Simulation summary

An In atom (neighbours O at 2.07, 2.09, 2.20, 2.22 and 2.32 Å; nearest metal Zn at 2.82 Å; 5.71 Å from the defect) at an O vacancy holding one H (charge 0; as H on metal; the missing O was bonded to 1 In, 1 Ga and 1 Zn; nearest metals Zn at 2.1 Å, Ga at 2.2 Å, In at 2.3 Å, Zn at 2.8 Å and In at 3.0 Å) in a-InGaZnO4 (low density, 5.24 g/cc) was studied in r2SCAN (remark: not checked against measurements; a learned potential made the glass; this method's Ga and In couplings were 30 to 70% too small in two measured radicals; the isotropic part lacks core polarization; this form is never the stable one in HSE06), where its isotropic ¹¹⁵In hyperfine coupling equals 59.7 MHz, its principal ¹¹⁵In hyperfine value (smallest in size) equals 59.2 MHz, its principal ¹¹⁵In hyperfine value (middle in size) equals 59.4 MHz and its principal ¹¹⁵In hyperfine value (largest in size) equals 60.5 MHz. A substitutional Zn impurity at the Sn site (Zn_Sn) in α-SnO (under the most favourable growth conditions for the dopant, Δμ_Zn = -0.41 eV and Δμ_Sn = 0 eV relative to the elemental phases) was studied in r2SCAN+rVV10 with HSE06 band edges (remark: an unsure finite-size correction; not checked against measurements), where its formation energy with Fermi level at valence band top (charge 0) equals 0.82 eV, its formation energy with Fermi level at valence band top (charge -1) equals 1.58 eV and its formation energy with Fermi level in mid gap equals 0.82 eV. orthorhombic Y2Ni3Si5 in #72 (DFT-r2SCAN optimised structure, c0 < a0 < b0) was studied in PBEsol + Boltzmann transport with a constant relaxation time (remark: the same calculation in r2SCAN missed its lab check on Hall coefficients for a constant mean free path), where its ordinary weak-field Hall coefficient at 295 K (negative if electron-like) (field along a) equals 8.47 ×10⁻¹⁰ m³/C, its ordinary weak-field Hall coefficient at 295 K (negative if electron-like) (field along b) equals 9.64 ×10⁻¹⁰ m³/C, its ordinary weak-field Hall coefficient at 295 K (negative if electron-like) (field along c) equals 14.1 ×10⁻¹⁰ m³/C and its ordinary weak-field Hall coefficient at 295 K (negative if electron-like) (averaged over directions) equals 10.7 ×10⁻¹⁰ m³/C. the NH3* + F* → NH2* + HF* step on the (110) surface of CoAl with mixed Al/Co termination was studied in harmonic transition-state theory on optB88-vdW//rev-vdW-DF2 (remark: the same calculation in rev-vdW-DF2 missed its lab check on barriers), where its log10 of the backward rate constant in s⁻¹ (300 °C, per site at unit coverages) equals 10.2. an isolated pair of neutral V and Tl atoms (lowest electronic state found, relative to the separate atoms) was studied in scalar-relativistic PBE0 (remark: not checked against measurements), where its interaction energy (0.7 Å apart) equals 761.8 eV, its interaction energy (0.8 Å apart) equals 452.2 eV and its interaction energy (0.9 Å apart) equals 280.8 eV. Within HSE06 on r2SCAN geometries, an In atom (bonded to 5 O at 2.14 to 2.32 Å) in amorphous mixed oxide of indium, gallium and zinc in the atomic proportions 5:1:6 (defect-free quenched configuration #4) (remark: such values missed their lab check, which had only other elements; a learned potential made the glass) is found to have a quadrupole coupling C_Q of ¹¹⁵In of 188 MHz. the aqueous cleavage of the Si-O bond of Si(OH)3-OAl(OH)3⁻ (a cluster model of a silicate of Al) by HF2⁻ (3 extra explicit H2O, [etchant] = 1 M, associative pathway) was studied in LC-ωPBE-D3(BJ)/SMD//B3LYP-D4 (remark: this method missed its lab check; continuum solvation is poor at so high a charge; includes the metal's uptake of water; the metal may hold too few waters; forms with a further bridge, which can be much lower, were left out), where its Gibbs energy of the reactant complex relative to the separated reactants (25 °C) equals 4.9 kJ/mol, its Gibbs energy of the first transition state relative to the separated reactants (Si-F forms, 25 °C) equals 60.7 kJ/mol, its Gibbs energy of the first intermediate relative to the separated reactants (adduct, 25 °C) equals 57.7 kJ/mol, its Gibbs energy of the second transition state relative to the separated reactants (2 H transfers, 25 °C) equals 61.3 kJ/mol, its Gibbs energy of the second intermediate relative to the separated reactants (adduct, 25 °C) equals 43.0 kJ/mol and its Gibbs energy of the third transition state relative to the separated reactants (Si-O breaks, 25 °C) equals 49.5 kJ/mol. Within LDA, wurtzite AlN with 8.33% Be and 8.33% Zr on the cation sublattice (no applied stress, one SQS realization with cell contents Al40Be4Zr4N48) (remark: not checked against measurements) is found to have a lattice constant a of 3.119 Å and a lattice constant c of 4.911 Å. An In atom (neighbours O at 2.12, 2.15, 2.17, 2.17, 2.18 and 2.20 Å; nearest metal In at 3.15 Å; 2.85 Å from the defect) at interstitial H (charge +1; as a hydroxyl; nearest metals In at 2.5 Å, In at 2.6 Å, In at 2.7 Å, In at 2.7 Å and In at 2.7 Å) in amorphous In2O3 was studied in LAK ΔSCF on r2SCAN geometries (remark: not checked against measurements; a learned potential made the glass; without the cell's charged background, about 0.2 eV higher per unit of positive charge), where its core-level In 3d binding-energy shift (relative to its element's mean in the defect-free film) equals 0.00 eV. Within r2SCAN+rVV10, the etch step (*CH2)2(*O)SiF + H(g) → (*CH2)(*O)SiF• + *CH3 (H• breaking the Si-C back bond, from the C side; CH2 in place of two of the site's O neighbours) on α-cristobalite SiO2(101) with 4.9 Q3 silanols per nm² (A = 1.63 nm² per surface cell) (remark: this method missed its lab check on barriers; semilocal DFT tends to lower or remove radicals' barriers) is found to have an activation barrier (from the adsorbed state) of 1.16 eV, a transition-state energy (relative to the separated reactants) of 1.08 eV and an overall barrier (largest rise from any state to a later one) of 1.16 eV. Within DD-PBE0 on HSE06 geometries, an O monovacancy next to a Ti monovacancy (V_O–V_Ti) in rutile (TiO2) (charge -1, spin 1/2, about C1 symmetry, nucleus: O with 2 Ti at 1.75 to 1.86 Å, 2.77 Å from the atom with the most spin) (remark: this charge is never the stable one) is found to have an isotropic ¹⁷O hyperfine coupling a of -4.34 MHz, an axial ¹⁷O hyperfine coupling b (A∥ = a + 2b) of -4.32 MHz, a quadrupole coupling eQVzz/h of ¹⁷O of -0.86 MHz and a net spin on the atom (in its Voronoi cell) of 0.027 electrons. Within r2SCAN+rVV10, monoclinic P21/c ZrO2 with 6.25% cation-site La doping and 1.56% of O sites vacant for charge compensation (Zr30La2O63 SQS supercell, one configuration, matched to the polar phase's (111) plane at +3% biaxial strain, own lowest-energy orientation) is found to have a density of 5.956 g/cm³ and an effective polar phonon frequency of 320 cm-1. the gas-phase dissociation W(NtBu)(NMe2)⁻ → W(NMe2)⁻ + NtBu was studied in ωB97M-V//ωB97X-D3(BJ) (remark: not checked against measurements; a ground state's spin is unsure), where its dissociation energy at 0 K equals 5.90 eV. Within HSE06 on r2SCAN geometries, an H atom (neighbours Ga at 1.63 Å (which has 4 O), Zn at 1.86 Å (4 O); nearest O at 2.52 and 2.54 Å) at an O vacancy holding one H (charge 0; as H on metal; the missing O was bonded to 2 Ga and 1 Zn; nearest metals Zn at 1.8 Å, Ga at 1.9 Å, Zn at 2.5 Å, Ga at 2.8 Å and Ga at 3.3 Å) in non-crystalline Ga-Zn oxide of metal composition Ga:Zn = 1:1 (remark: a learned potential made the glass; this form is never the stable one in HSE06) is found to have a net s spin on the atom (in its PAW sphere) of 0.001 electrons. Within rev-vdW-DF2//r2SCAN+rVV10, the reaction MoO2Cl2 → MoOCl2* + O* at a full inhibitor layer of acetic acid (bound by AcOH → C2H3O2* + ½ H2; 7.6 per nm²), less one molecule per cell, on Ru (0001), bare (slab cell with a surface area of 1.57 nm²) (remark: not checked against measurements; an unconfirmed saddle) is found to have a transition-state energy (relative to the separated reactants) of 0.17 eV and a shift of the transition-state energy by the inhibitor (inhibited less uninhibited surface, each at its best site) of 2.69 eV. The reaction Si-N + H2O → Si-OH + H-N of one molecule with one Si-N bond in H-containing amorphous SiOCN (11 at.% H, simulated as Si40O40N18C10H14) (for one 1.73 Å bond taken as typical, with N (3-fold coordinated by Si, at 116° and 118° to the bond) displaced from the attacked Si (coordinated to 2 O, 1 N and 1 C)) was studied in r2SCAN on r2SCAN+rVV10 geometries (remark: not checked against measurements; the glass is a bond-switching model), where its energy of the molecule beside the bond before it reacts (relative to the free gas and the empty glass) equals -0.43 eV. An O atom (in OS; bonded to S, and to Cu of the surface) of reacted SOCl2 (split into OS (on Cu) and 2 × Cl (on Cu)) on bare (111)-oriented copper surface (coverage = 1.14/nm2) was studied in PBEsol ΔSCF on r2SCAN+rVV10 geometries (remark: not checked against measurements; other products may be lower), where its core-level O 1s binding-energy shift (relative to O bonded to S in gaseous SOCl2, after adding the adsorbate-free surface's work function) equals -4.59 eV. gaseous Cu(NH3) (name: amminecopper) was studied in PBE0-D3(BJ)//ωB97X-D3(BJ) (remark: not checked against measurements; the ion is at best metastable), where its adiabatic electron affinity equals 0.35 eV and its anion vertical detachment energy equals 0.38 eV. Within HSE06 on r2SCAN geometries, a Ga atom (bonded to 4 O; 2.57 Å from the defect) at interstitial H (charge +1; as a hydroxyl; nearest metals In at 2.4 Å, Ga at 2.5 Å, Ga at 2.6 Å, Ga at 2.8 Å and Ga at 3.0 Å) in amorphous In-Ga-Zn oxide (In:Ga:Zn = 1:4:1) (remark: such values missed their lab check; a learned potential made the glass; the sign means little, as η is near 1) is found to have a quadrupole coupling C_Q of ⁷¹Ga of 17.2 MHz. Dichlorobis(cyclopentadienyl)hafnium adsorbed on a full inhibitor layer of acetylacetone (enol) (bound by Hacac + NH2* → C5H7O2* + NH3; 3.4 per nm²) on amorphous Si3N4 film surface with NH2 and NH site densities of 4.3 and 4.3 nm⁻², respectively (slab cell with a surface area of 1.16 nm²) was studied in transition-state theory on r2SCAN+rVV10 (remark: not checked against measurements; one patch of a glass that a learned potential made; the slab has a lower form; with estimated vibrations), where its Arrhenius activation energy of molecular desorption (250 °C) equals 0.62 eV, its log10 of the prefactor of molecular desorption in s⁻¹ (250 °C) equals 17.6, its log10 of the rate constant of molecular desorption in s⁻¹ (150 °C) equals 10.2, its log10 of the rate constant of molecular desorption in s⁻¹ (250 °C) equals 11.7 and its log10 of the rate constant of molecular desorption in s⁻¹ (350 °C) equals 12.6. t-phase ZrO2 (space group P42/nmc) (in-plane lattice fixed to the polar phase's (111) plane at -3% biaxial strain, most stable orientation of this phase) was studied in LDA (remark: not checked against measurements), where its computed band gap equals 3.96 eV. Within LDA, perovskite SrTiO3 with 3 Sr replaced by Ba in a supercell of 4 formula units (lowest arrangement found, (001) film at -1% biaxial strain, space group P4mm, pseudocubic axes a ≤ b, single domain at 0 K and fixed strain) (remark: the same calculation in r2SCAN+rVV10 missed its lab check; functionals give different space groups; for one orientation of the dopants; the cell is polar, so this may be a frozen ferroelectric's response; r2SCAN+rVV10 missed a lab check of how strain shifts anatase's soft mode; omits the quantum motion that keeps real SrTiO3 non-polar) is found to have a polarization induced by 1 MV/cm (normal to the film, in the softer sense) of 4.63 μC/cm² and an energy density stored at 1 MV/cm (normal to the film, in the softer sense) of 2.45 J/cm³. Slip by 1/2[1-10] on (001) in TiGe2 in Fddd (between atomic planes 2.19 Å apart, axes b < a < c) was studied in LDA on r2SCAN geometries (remark: not checked against measurements), where its unstable stacking fault energy (relaxed only along the normal) equals 1266 mJ/m². Within unimolecular rate theory on ωB97M(2)//PBE0-D3(BJ), gaseous AlH2F (10 Pa in 100 Pa of N2) (remark: the same calculation in ωB97M-V missed its lab check on main-group rates) is found to have a log10 of the total one-step unimolecular decomposition rate in s⁻¹ (100 °C) of -35.0, a log10 of the total one-step unimolecular decomposition rate in s⁻¹ (200 °C) of -25.2, a log10 of the total one-step unimolecular decomposition rate in s⁻¹ (300 °C) of -18.8 and a log10 of the total one-step unimolecular decomposition rate in s⁻¹ (400 °C) of -14.3.